Computed values

We ran rev-vdW-DF2 on the reaction MoCl5* + H* → MoCl4* + HCl* on Mo(321) precovered with 10.8 H per nm² (1.11 nm² cell) (remark: this method missed its lab check on clean surfaces' barriers; the layer rearranges into a higher form than its reference, and a lower one may exist; it may split as it lands; only an estimate, as no saddle converged) and found that its activation barrier with respect to the separately adsorbed reactants is 1.61 eV.
When an ordered monolayer of the amine C8H19N (R-NH2 → RNH2*, R = octyl) on bare monoclinic ZrO2(-111) is calculated with rev-vdW-DF2 (remark: not checked against measurements; a small difference, which magnifies errors), the grafting energy per additional molecule between grafting densities of 2.25 and 4.51 nm⁻² (negative = favourable) is -1.2 eV.
We ran HSE06 on r²SCAN geometries on an O vacancy (charge +1) in In-Zn-O in the amorphous phase (In:Zn at. ratio 1:2) (remark: not checked against measurements; a learned potential made the glass; such forms are almost never the stable ones; most sites may ionize in a larger cell; some sites aren't minima in HSE06) and found that its total In, Ga and H hyperfine broadening of the ESR signal (1σ), average of 17 sites is 201.6 mT, its rms width of the whole ESR spectrum from In, Ga and H hyperfine splittings (smallest of 17 sites) is 14.1 mT, its total In, Ga and H hyperfine broadening of the ESR signal (1σ), highest of 17 sites is 406.4 mT and its 1σ spread among 17 sites in the standard deviation of the whole electron spin resonance pattern due to indium, gallium and hydrogen hyperfine splittings is 109.2 mT.
When CCCH<sub>2</sub>CH(O)O* + O* → CCCHCH(O)O* + OH* on W(110) is calculated with r²SCAN+rVV10//rev-vdW-DF2 (remark: the same calculation in rev-vdW-DF2 missed its lab check), the activation barrier with respect to the separately adsorbed reactants is 2.18 eV.
We ran HSE06 on r²SCAN geometries on an O atom (of a hydroxyl; neighbours Ga at 2.00 Å (which has 3 O), Ga at 2.03 Å (5 O); H at 0.967 Å; 0.97 Å from the defect) at interstitial H (charge -1; as a hydroxyl; nearest metals Ga at 2.5 Å, Ga at 2.5 Å, Zn at 2.6 Å, Zn at 2.7 Å and Ga at 3.1 Å) in Ga-Zn-O in the amorphous phase (Ga:Zn at. ratio 2:1) (remark: such values missed their lab check; a learned potential made the glass; metals trap two of the electrons, and in HSE06 such forms are almost never as stable as charge +1; includes a lasting rearrangement of the glass; the sign means little, as η is near 1) and found that its electric quadrupole coupling constant C_Q of the O-17 nucleus is -6.37 MHz and its asymmetry η<sub>Q</sub> of the quadrupole coupling tensor is 0.94.
When a surface Co atom (bonded to 7 Si, and to Hf of the adsorbate; 0.6 Å below the adsorbate-free surface's top heavy atom; one of 3 alike) beside intact adsorbed Hf(NMe2)4 on bare CoSi2(111), ending in a Si-Co-Si trilayer (coverage 0.91 per nm²) is calculated with RPBE ΔSCF on r²SCAN+rVV10 geometries (remark: its lab check passed, but had no case like this; its calibration, in a metal, may not carry over), the binding energy E<sub>b</sub> of the cobalt 2p3/2 level with respect to the Fermi energy after calibration to one experimental line is 778.44 eV.
We ran r²SCAN+rVV10 on Ruddlesden-Popper-type Sr<sub>3</sub>Ti<sub>2</sub>O<sub>7</sub> ((001) film clamped to the lattice of SrVO3, space group Ccce) (remark: not checked against measurements) and found that its O contribution to the valence band maximum is 0.98 and its Ti-projected weight of the conduction band edge is 0.94.
When the reaction SiMe2(nBu)(NMe2) → SiMe2(nBu)* + NMe2* (SiMe2(nBu)(NMe2) = butyl(dimethylamino)dimethylsilane) on pristine TiN(100) (at a gas pressure of 10 Pa, in a 1.16 nm² simulation cell) is calculated with transition-state theory on optB88-vdW//r²SCAN+rVV10 (remark: r2SCAN+rVV10 missed its lab check on sticking probabilities; crowded by its periodic images; with estimated vibrations), the base-10 logarithm of the unimolecular rate constant from the adsorbed state in s⁻¹ at 250 °C is 0.1.
When a Si dangling bond (backed by two Si and one O) with added H near the interface of La-doped HfO2/SiO2 on Si(001) (0.4 Å deep in Si, interface 4, bottom Si(001)/SiO<sub>2</sub> interface) is calculated with r²SCAN (remark: one site in one model; this method missed its lab check), the relaxed Si-H bond length, charge 0 is 1.485 Å, the ω<sub>e</sub> of the Si-H stretch, charge state 0 is 2194 cm⁻¹, the Si-H stretch wavenumber with anharmonic correction, charge 0 is 2124 cm⁻¹, the harmonic Si-D stretching-mode wavenumber in the 0 charge state is 1579 cm⁻¹ and the anharmonic Si-deuterium stretching vibrational frequency in the 0 charge state is 1542 cm⁻¹.
When a Zn atom (bonded to 4 O; 3.95 Å from the defect) at interstitial H (charge -1; as a hydroxyl; nearest metals Zn at 2.4 Å, Ga at 2.6 Å, In at 2.6 Å, In at 2.9 Å and Zn at 3.2 Å) in InGaZnO<sub>4</sub> with an amorphous structure is calculated with HSE06 on r²SCAN geometries (remark: such values missed their lab check; a learned potential made the glass; it may ionize in a larger cell; metals trap two of the electrons, and in HSE06 such forms are almost never as stable as charge +1; includes a lasting rearrangement of the glass; the sign means little, as η is near 1), the ⁶⁷Zn quadrupole coupling constant (C_Q) is 20.9 MHz.
When gaseous In(allyl) (name: (allyl)indium) is calculated with PBE0-D3(BJ)//ωB97X-D3(BJ) (remark: not checked against measurements; a structure keeps a stray imaginary mode), the ionization energy without geometry relaxation is 7.42 eV, the ionization energy (adiabatic) is 6.82 eV, the vertical electron affinity (VEA) is 0.18 eV and the adiabatic EA is 0.26 eV.
We ran PBE0-D3(BJ)//ωB97X-D3(BJ) on the gas-phase dissociative ionization e⁻ + HfEtCl2 → HfCl2⁺ + C2H5 + 2 e⁻ (remark: not checked against measurements) and found that its 0 K thermochemical threshold energy is 10.34 eV.
When CH<sub>2</sub>C(a) → CH<sub>2</sub>(a) + C(a), RhAl(110), Al/Rh termination is calculated with optB88-vdW//rev-vdW-DF2 (remark: the same calculation in rev-vdW-DF2 missed its lab check), the forward barrier E<sub>a</sub>,fwd, referenced to the adsorbed reactant is 2.23 eV.
When H<sub>2</sub>S on a GaN(10-10) slab terminated by one NH<sub>2</sub> per top Ga atom and one H per top N atom (molecular adsorption, coverage 1.01 nm⁻²) is calculated with r²SCAN+rVV10, the shortest H···N hydrogen-bond distance (adsorbate S-H donor) is 2.00 Å and the largest adsorption-induced change in S-H bond length is 0.036 Å.
When the gas-phase dissociative ionization e⁻ + MgH(NMe2) → Mg(NMe2)⁺ + H + 2 e⁻ is calculated with CCSD(T)//ωB97X-D3(BJ) (remark: not checked against measurements; a ground state's spin is unsure), the 0 K thermochemical threshold energy is 9.96 eV.
We ran r²SCAN on one Cl atom captured by the Ru monovacancy in RuSi in Pm-3m (Cl coordination: 6 Si + 2 Ru, incl. E<sub>f</sub> of the Ru vacancy, μ_Cl from Cl<sub>2</sub>(g), μ_Ru from elemental Ru) (remark: not checked against measurements) and found that its solution energy without ZPE correction is 6.37 eV and its ZPE-corrected solution energy is 6.39 eV.
We ran harmonic transition-state theory on optB88-vdW//rev-vdW-DF2 on the reaction Co(CH<sub>2</sub>CHCH<sub>2</sub>)* + H* → Co* + CH<sub>3</sub>CHCH<sub>2</sub>* on Co(0001) (remark: the same calculation in rev-vdW-DF2 missed its lab check on barriers) and found that its 200 °C forward rate constant per site at unit coverages, log10(k/s⁻¹) is 1.4, its 300 °C forward rate constant per site at unit coverages, log10(k/s⁻¹) is 3.5, its 400 °C forward rate constant per site at unit coverages, log10(k/s⁻¹) is 5.0 and its log10 of the reverse rate constant in s⁻¹ at 300 °C, per site at unit coverages is 5.1.
We ran RPBE on the 104° asymmetric (2 -3 5)/(-1 0 -1) grain boundary in NiSi (structure type MnP) decorated with O interstitials (MLIP stability rank 3/156 (rank 1 most stable), solute coverage 0.79 atoms/nm²) (remark: not checked against measurements; the solute changed the boundary's structure; may depend on the cell's size) and found that its segregation energy relative to the most stable site in bulk NiSi (negative if bound) is -1.90 eV.
When a substitutional O impurity at the N site paired with a substitutional C impurity at the Si site in beta-Si<sub>3</sub>N<sub>4</sub> in P6<sub>3</sub>/m (charge 0, spin 1/2, on the N site with 3 Si at a mean 1.73 Å, about Cs symmetry, nucleus: O with 2 Si at 1.64 Å, part of the defect, 2.79 Å from the atom with the most spin) is calculated with r²SCAN on HSE06 geometries, the e²qQ/h for ¹⁷O is -5.51 MHz and the spin-up minus spin-down electron count in the atom's Voronoi cell is 0.001 electrons.
When the reaction La(CH3CN)* + 3 F* → La vacancy + LaF3(CH3CN)(g) at a top La atom (originally bonded to 9 F) on LaF<sub>3</sub>(0001) facet (in-plane supercell area: 1.33 nm2) is calculated with rev-vdW-DF2//r²SCAN+rVV10 (remark: not checked against measurements), the ΔE<sub>des</sub> of the etch product is 5.03 eV.
We ran r²SCAN+rVV10 on cubic (zinc blende) AlN with compensating V<sub>cation</sub> and V_N at 2.08% and 2.08% of their respective sublattices (variable-cell relaxation to zero stress, Al<sub>47</sub>N<sub>47</sub> supercell) and found that its unit-cell volume per cation site is 20.95 Å³.
When a substitutional O impurity at the C site in 4H-SiC (4H structure, neutral off-center O_C(h) at 1 × 10²⁰ cm⁻³, direction-averaged) is calculated with HSE06 (partly with r²SCAN force constants) + T-matrix and Boltzmann transport (remark: the same calculation in r2SCAN missed its lab check; from a small supercell, whose images affect the defect strongly), the 200 K lattice thermal conductivity is 241 W/(m K), the 400 K lattice thermal conductivity is 125 W/(m K) and the 600 K lattice thermal conductivity is 89.8 W/(m K).
When a C atom (bonded to H, 2 C and N; one of 2 alike) of intact adsorbed SiH3(NiPr2) on amorphous Al<sub>2</sub>O<sub>3</sub> with a surface fluorine density of 7.2 nm⁻² (adsorbed at a surface density of 0.90 × 10¹⁴ per cm²) is calculated with r²SCAN on r²SCAN+rVV10 geometries (remark: one small patch, and a learned potential made the glass; the surface is metastable, as it has a lower form; a bond of the surface opens), the ground-state Bader charge of C is 0.28 e, the C Bader charge (core-hole state, incl. hole charge) is -0.74 e, the Bader electrons gained by the adsorbate upon core-hole creation (overestimates the charge transfer) is 0.09 and the max–min spread in initial-state C 1s chemical shifts among like atoms is 0.25 eV.
We ran PBEsol (partly with r²SCAN force constants) + T-matrix and Boltzmann transport on a substitutional Sb impurity at the As site in InAs (neutral defects at 1e20 cm⁻³) (remark: the same calculation in r2SCAN missed its lab check; the host's gap nearly or wholly closes in this functional) and found that its mean phonon-defect scattering rate at 0.5 THz (force-constant perturbation only) is 0.0077 ns⁻¹, its mean phonon-defect scattering rate at 1 THz (force-constant perturbation only) is 0.50 ns⁻¹, its mean phonon-defect scattering rate at 1.5 THz (force-constant perturbation only) is 17 ns⁻¹ and its mean phonon-defect scattering rate at 2 THz (force-constant perturbation only) is 9.0 ns⁻¹.